First-principles data

r²SCAN+rVV10 gives the (01-18) surface of CdInPSe [R3m] a surface energy of 0.65 J/m².
DFT (r2SCAN) predicts that the Pd15P2(11-20) surface [R-3] has a surface energy of 1.51 J/m².
DFT (r2SCAN) gives the HfCu2K2Se4(20-1) surface [C2/m] a surface energy of 0.29 J/m².
DFT (r2SCAN) gives the Al2VTi(110) surface [P4/mmm] a surface energy of 1.78 J/m².
r²SCAN+D4 gives the NbTeSe(0001) surface [R3m] a surface energy of 0.16 J/m².
r²SCAN+rVV10 gives the Ni5Ta(11-2) surface [C2/m] (non-spin-polarized) a surface energy of 2.75 J/m².
DFT (r2SCAN) gives the Zr5HfN3(110) surface [Cmmm] a surface energy of 2.02 J/m².
DFT (r2SCAN) gives the Mo2Si(111) surface [I4/mcm] a surface energy of 2.59 J/m².
DFT (r2SCAN) gives the (001) surface plane of calcium iridate (CaIrO3) [Pnma] a surface energy of 1.50 J/m².
DFT (r2SCAN) gives the Ir4Ni(231) surface [I4/m] a surface energy of 2.71 J/m².
r²SCAN+rVV10 gives the (331) surface plane of potassium metaantimonate (KSbO3) [Fd-3m] (remark: perhaps lowered by a distortion) a surface energy of 1.49 J/m².
r²SCAN+rVV10 predicts that the In3NaAs2Se2(114) surface [P-4m2] has a surface energy of 0.56 J/m².
DFT-LDA predicts that the AlTi3N(023) surface [Cmcm] has a surface energy of 2.43 J/m².
DFT (r2SCAN) gives the Ni9Mg2La(01-18) surface [R-3m] a surface energy of 1.79 J/m².
DFT (r2SCAN) predicts that the Mo3N2(10-17) surface [R-3m] has a surface energy of 2.70 J/m².
DFT (r2SCAN) predicts that the InZn2Zr2(110) surface [P4/mbm] has a surface energy of 1.58 J/m².
DFT (r2SCAN) predicts that the MoLa2N3(101) surface [Immm] has a surface energy of 1.24 J/m².
r²SCAN+rVV10 gives the (010) surface of YVB4 [Pbam] a surface energy of 3.07 J/m².
DFT (PBEsol) predicts that the (201) surface plane of trinickel boride (Ni3B) [Pnma] (non-spin-polarized) has a surface energy of 2.71 J/m².
DFT (r2SCAN) predicts that the (001) surface of CsTl3Se2 [C2/m] has a surface energy of 0.17 J/m².
DFT (PBEsol) gives the CoZr2P(012) surface [P21/m] (non-spin-polarized) a surface energy of 1.75 J/m².
DFT (r2SCAN) predicts that the PdMgGd(20-21) surface [P-62m] has a surface energy of 1.09 J/m².
DFT (r2SCAN) gives the SnCdCu2TeSe3(100) surface [Cm] a surface energy of 0.39 J/m².
DFT (r2SCAN) predicts that the Ir4MgB4(130) surface [P42/n] (remark: perhaps lowered by a distortion) has a surface energy of 1.41 J/m².